Simulation summary

Compound & Symmetry & Case & Theory & Remark & Result \\
\hline
amorphous SiO2 with 4.1 OH per nm² & - & reaction O-H* + MoCl5 → O-MoCl4* + HCl at a full inhibitor layer of (dimethylamino)trimethylsilane (bound by SiMe3(NMe2) + H* → SiC3H9* + C2H7N; 2.8 per nm²), less one molecule per cell,, 1.45 nm² cell, gas at 10 Pa & transition-state theory on r2SCAN+rVV10 & not checked against measurements; one patch of a glass that a learned potential made; the slab has a lower form; with estimated vibrations & log10(net TOF / s⁻¹) at 250 °C, without competing reactions -2.1; log10(net TOF / s⁻¹) at 400 °C, without competing reactions -1.8; log10(net TOF / s⁻¹) at 550 °C, without competing reactions -1.5 \\
InP (F-43m) with Se on 3.12% of the P sites (6.1×10²⁰ cm⁻³) & - & periodic array of neutral dopants, at the undoped r2SCAN+rVV10 lattice, no spin-orbit coupling & TASK on r2SCAN geometries & the same calculation in HSE06 missed its lab check & optical bandgap increase with E_F raised rigidly in the undoped host bands to give the same electron count 0.810 eV; rigid-band electron optical effective mass of the undoped host at equal carrier density 0.282 m_0; bare plasma energy for the same number of electrons in the rigid bands of the undoped host 1.73 eV \\
K–Ta pair (neutral atoms, isolated) & - & lowest unrestricted SCF solution located & scalar-relativistic r2SCAN & - & net number of unpaired electrons at 0.3 Å 2; net number of unpaired electrons at 0.35 Å 2; net number of unpaired electrons at 0.4 Å 2; net number of unpaired electrons at 0.45 Å 2; net number of unpaired electrons at 0.5 Å 2; net number of unpaired electrons at 0.6 Å 2 \\
gas-phase dissociation Rh(allyl)(CO)3⁻ (rearranged) → Rh(CO)3 + allyl⁻ & - & - & ωB97M-V//ωB97X-D3(BJ) & not checked against measurements & dissociation energy at 0 K 2.36 eV \\
amorphous indium gallium zinc oxide with an atomic ratio of In:Ga:Zn = 4:1:1 & - & O atom (bonded to 3 In; 3.01 Å from the defect) at an O vacancy holding two H (charge +2; as one H on metal and a hydroxyl; the missing O was bonded to 4 In; nearest metals In at 2.1 Å, In at 2.2 Å, In at 2.3 Å, In at 2.7 Å and In at 3.6 Å) & LAK on r2SCAN geometries & such values missed their lab check; a learned potential made the glass; includes a lasting rearrangement of the glass & ¹⁷O quadrupolar coupling constant C_Q 5.56 MHz \\
Co–Re pair (neutral atoms, isolated) & - & lowest state found, referenced to the free atoms & scalar-relativistic CCSD(T) & not checked against measurements; lacks spin-orbit coupling, which matters here & interaction energy at a separation of 1.8 Å 1.728 eV \\
breakup of free W(C6H6)(CO)3⁺ into the C6H6⁺ fragment ion and its neutral partner W(CO)3 & - & - & ωB97M-V//ωB97X-D3(BJ) & not checked against measurements & dissociation energy at 0 K 5.48 eV \\
P21/c monoclinic phase of Hf0.5Zr0.5O2 with Ge dopants occupying 9.38% of cation sites & - & fully relaxed, single Zr15Hf14Ge3O64 SQS & LDA & not checked against measurements & shortest axis of the pseudocubic unit cell 5.047 Å; intermediate edge length of the pseudocubic cell 5.087 Å; length of the longest pseudocubic cell edge 5.280 Å \\
monoclinic hafnium oxide & P21/c, No. 14 & Ir_{Hf} defect, net spin moment: 1 μB for charge -4, 0 μB for charge -5, metastable defect configuration for charge -5 & r²SCAN & one charge is never the lowest (negative U); an unsure charge correction; such values missed their lab check & E_rel (q = -4, from the q = -5 geometry) 1.27 eV; Huang–Rhys factor S for relaxation in charge state -4 from the geometry of charge state -5 53; effective phonon energy ħΩ in charge state -4, along the -4/-5 configuration coordinate 20 meV; E_rel (q = -5, from the q = -4 geometry) 1.10 eV; Huang–Rhys factor S for relaxation in charge state -5 from the geometry of charge state -4 44; effective phonon energy ħΩ in charge state -5, along the -4/-5 configuration coordinate 20 meV \\
Co_3 on F-terminated TiN(111), F filling every site of the next N layer & - & lowest-energy 3D or upright configuration & r2SCAN+rVV10 & an idealized termination & minimum Co–Co distance within the cluster 2.22 Å; shortest distance to a surface F atom 2.01 Å; Bader charge transfer from the cluster to the support (positive when the cluster loses electrons) 0.82 e; cluster-projected net spin moment, Hirshfeld scheme 5.9 μB; adhesion energy from a single-point free-cluster reference at the supported geometry (positive if bound) 0.83 eV \\
gaseous Ru(O2CH) & - & name: (formato)ruthenium & r2SCAN-D4//ωB97X-D3(BJ) & not checked against measurements & ionisation energy (vertical) 8.08 eV; adiabatic ionization potential 7.70 eV; AEA 1.23 eV \\
the gas-phase dissociation CHCl2Br⁺ → CHClBr + Cl⁺ & - & - & ωB97M-V//ωB97X-D3(BJ) & not checked against measurements & dissociation energy at 0 K 5.65 eV \\
SiCl2N(CH3)2* dissociation to SiClN(CH3)2* + Cl* on the NiSi(111) surface exposing both Ni and Si & - & - & rev-vdW-DF2 & this method missed its lab check & reaction barrier measured from the adsorbed reactant 0.84 eV \\
Si(001)-2×1 surface without adsorbates & - & band of the bend of GeH bonded to three Si (2 modes per cell) at the reacting site after the step AsH3(g) → AsH2* + H* (at neighbouring atoms of two dimers in one row (bare Si and bare Ge)), supercell cross-section 2.4 nm² & GGA-PBEsol & not checked against measurements; the product may have lower forms & I_IR per cell (E ⊥ surface) 0.1 km/mol \\
rutile TiO2 with 2 Al for Ti and 1 O vacancy in 16 formula units & - & lowest arrangement found, (100) film at -2% biaxial strain, space group Cm, the ideal rutile cell's axes & LDA & not checked against measurements; the rutile cell can't hold a distortion that may lower it & unit cell parameter a 4.651 Å; lattice parameter b 4.446 Å; c 2.854 Å; formula-unit volume 29.50 Å³; max. cell-angle deviation from 90° 1.1 ° \\
otherwise H-terminated 4H-SiC(0001) with bilayer steps & - & reaction H(g) + CH3* → CH2* + H2(g) (abstraction by a radical) at a surface C atom at a step's edge, adjacent C-H group, surface supercell of 2.62 nm² & transition-state theory on r2SCAN+rVV10 & this method missed its lab check on barriers & log10 of the number of barrier crossings per second per free site from the gas at 1 Torr, 1100 °C 5.1; log10 of the number of barrier crossings per second per free site from the gas at 1 Torr, 1350 °C 5.2; log10 of the number of barrier crossings per second per free site from the gas at 1 Torr, 1600 °C 5.2 \\
β-silicon nitride & - & Ge_{N} defect, energetically preferred configuration in each charge state & HSE & its two charges lie on unlike sites or axes; not checked against measurements & (-1/+1) transition level above the valence band 3.10 eV; shift per unit pressure of the (+1/-1) defect level measured from the valence band edge, E_T − E_V -13 meV/GPa; pressure coefficient of the depth of the (+1/-1) charge transition level below the conduction band edge 26 meV/GPa \\
F-43m SiGe containing 7.3×10²⁰ cm⁻³ of Sn_Si defects (3.12% of Si sites) & - & neutral dopants periodically arranged in the ordered alloy, cell fixed to the undoped r2SCAN one, site point group -43m & r²SCAN & not checked against measurements & interatomic distance from Sn averaged over its first nearest neighbors (1NN) 2.568 Å; off-centre displacement of tin 0.00 Å; mean NN distance d_NN of the replaced atom (undoped host) 2.402 Å \\
[Al(C6H6NO6)(H2O)2](aq) & - & octahedral, singlet, ligand bound by 1 amine N and 3 carboxyl O; ligand, in any protonation state: nitrilotriacetate & ωB97M-V/SMD//B3LYP-D4 with 12 explicit outer waters & - & total IAO charge on the outer water molecules 0.12 e \\
HfF3 + F⁻ channel of DEA to gaseous HfF4 & - & - & PBE0-D3(BJ)//ωB97X-D3(BJ) & not checked against measurements & 0 K thermochemical limit for the reaction 3.54 eV \\
Si28B6P4O75 model of BPSG with three B and two P for every 14 Si & - & reaction P=O + NH3 → P(NH2)-OH of one molecule with one P=O bond, at one 1.45 Å bond picked as typical, with the attacked P bonded to O at 1.45, O at 1.56, O at 1.56 and O at 1.58 Å, and the double bond's O to 1 P, at the transition state & r2SCAN+rVV10 & the glass is a bond-switching model & ν_imag (rest of the glass frozen) 1358 cm⁻¹; distance from the attacked P to the double bond's O 1.56 Å; distance of the molecule's nitrogen atom from the attacked phosphorus atom 1.86 Å; distance between the attacking molecule's nitrogen and the transferring hydrogen 1.32 Å; distance from the double bond's O to the transferred H 1.22 Å \\
amorphous indium gallium zinc oxide with an atomic ratio of In:Ga:Zn = 2:1:3 & - & Zn atom (neighbours O at 1.90, 1.94 and 2.09 Å; H at 1.70 Å; nearest metal In at 3.04 Å; 1.7 Å from the defect) at an O vacancy holding one H (charge 0; as H on metal; the missing O was bonded to 2 In and 1 Zn; nearest metals Zn at 1.8 Å, In at 2.1 Å, In at 2.3 Å, In at 3.4 Å and Zn at 3.4 Å) & LAK on r2SCAN geometries & a learned potential made the glass; it may ionize in a larger cell; this form is never the stable one in HSE06 & s-channel spin population in the atom's projector augmented-wave sphere 0.010 electrons; p component of the local spin magnetization in the PAW sphere 0.012 electrons; n_d↑ − n_d↓ in the atom's PAW sphere 0.004 electrons \\
clean (110) surface of RuAl & - & surface Ru atom (bonded to H, 6 Al and 4 Ru, and to Al of the adsorbate; 0.1 Å above the adsorbate-free surface's top heavy atom) beside reacted AlHMe2 (split into C2H6Al (on Ru) and H (on Ru)), coverage 1.00 × 10¹⁴ cm⁻² & r2SCAN ΔSCF on r2SCAN+rVV10 geometries & its lab check passed, but had no case like this; its calibration, in a metal, may not carry over; other products may be lower & BE(Ru 3d5/2) relative to the Fermi edge with single-line experimental calibration 278.76 eV \\
gaseous NbF3 & - & name: niobium trifluoride & r2SCAN-D4//ωB97X-D3(BJ) & the singlet is spin-contaminated, so the true gap may differ much; a ground state's spin is unsure & S–T gap E_singlet − E_triplet (without ZPVE) 0.11 eV \\
an isolated pair of neutral Ar and Lu atoms & - & lowest electronic state found, spin-unrestricted & scalar-relativistic r2SCAN & - & ⟨S**2⟩ at r = 3.5 Å 0.89 \\
the aqueous half-reaction [Cu(C2H6O7P2)(H2O)3] + e⁻ ⇌ [Cu(C2H6O7P2)(H2O)2]⁻ + H2O & - & ligand, in any protonation state: 1-hydroxyethane-1,1-diphosphonate & r2SCAN-D4/SMD//B3LYP-D4 with 12 explicit outer waters & the method's mean absolute error on like measurements is 0.30 V & standard reduction potential E° versus the standard hydrogen electrode -0.03 V \\
W(110) (clean surface) & - & reaction Hf(OiPr)4 → Hf(OiPr)3* + OiPr* (Hf(OiPr)4 = tetraisopropoxohafnium), simulation cell cross-section 1.48 nm² & r2SCAN+rVV10 & - & Bader charge of the reacting W atom at the transition state 0.40 e; Bader charge of the reacting Hf atom at the transition state 2.13 e; Bader charge of the reacting O atom at the transition state -1.17 e \\
zinc-blende BP & F-43m & interstitial As, charge -1, no free-carrier scattering, 1e20 defects/cm³ & r2SCAN + T-matrix and Boltzmann transport & this method missed its lab check on dopants that give free carriers & mean phonon scattering rate at 1.5 THz due solely to defect-induced IFC changes 0.11 ns⁻¹; mean phonon scattering rate at 2 THz due solely to defect-induced IFC changes 0.35 ns⁻¹; mean phonon scattering rate at 3 THz due solely to defect-induced IFC changes 2.1 ns⁻¹; mean phonon scattering rate at 4 THz due solely to defect-induced IFC changes 8.9 ns⁻¹; mean phonon scattering rate at 6 THz due solely to defect-induced IFC changes 120 ns⁻¹; mean phonon scattering rate at 8 THz due solely to defect-induced IFC changes 130 ns⁻¹ \\
TS2 of the aqueous Y(OH)2(H2O)-OY(OH)2(H2O) + HF + H3O⁺ reaction (Y–O cleavage, cluster model of Y2O3) & - & 3 further explicit waters, etchant at 1 mol/L, its parts already together, a path on which the metal first binds the new group; at this point: 2 H transfers & B3LYP-D4/C-PCM & - & distance between the central Y and the leaving O 2.490 Å; absolute value of the imaginary frequency 718 cm⁻¹ \\
wurtzite AlN & P63mc & vacancy of N next to interstitial H, in its lowest form at each charge & HSE & not checked against measurements & trace of the relaxation volume tensor for q = -2, E_F at the VBM 4.5 Å³; defect relaxation volume in charge state -2 at E_F = E_CBM -9.5 Å³; biaxial strain coefficient of the formation energy ((001) plane, tensile strain positive) in charge state -2, Fermi energy at the valence-band maximum -181 meV/%; dE_f/dε for uniaxial stress ∥ [100] (ε > 0 in tension, q = -2, E_F = E_VBM, min. over orientations) -73 meV/%; upper limit over orientations of the formation energy vs. tensile strain slope, uniaxial stress along [100], charge -2, Fermi energy at the valence band edge -53 meV/% \\
Pt(111) (clean surface) & - & reaction Ru(tmm)(CO)3 → Ru(tmm)(CO)2* + CO* (Ru(tmm)(CO)3 = tricarbonyl(trimethylenemethane)ruthenium) at a full inhibitor layer of acetylacetone (enol) (bound by Hacac → C5H7O2* + ½ H2; 2.4 per nm²), simulation cell cross-section 1.67 nm² & rev-vdW-DF2//r2SCAN+rVV10 & not checked against measurements & reaction energy to the adsorbed products, relative to the separated reactants -0.44 eV \\
amorphous gallium-zinc oxide (5:1 Ga:Zn) & - & Ga atom (neighbours O at 1.81, 1.87, 1.90 and 1.92 Å; nearest metal Ga at 3.08 Å; 4.01 Å from the defect) at an O vacancy (charge +1; the missing O was bonded to 3 Ga; nearest metals Ga at 1.8 Å, Ga at 1.9 Å, Ga at 2.9 Å, Zn at 3.7 Å and Ga at 3.7 Å) & LAK on r2SCAN geometries & not checked against measurements; a learned potential made the glass; the isotropic part lacks core polarization; this form is never the stable one in HSE06 & isotropic average Tr(A)/3 of the ⁶⁹Ga hyperfine tensor 245 MHz; ⁶⁹Ga principal hyperfine coupling (smallest in magnitude) 238 MHz; principal ⁶⁹Ga HFCC (middle in magnitude) 238 MHz; principal ⁶⁹Ga hyperfine coupling constant of largest magnitude 258 MHz \\